{"formula": "YCu2AlGe", "sg": "I4mm", "xc": "r2SCAN", "worst-axis ρ0λ [×10⁻¹⁶ Ω m²]": 15.0}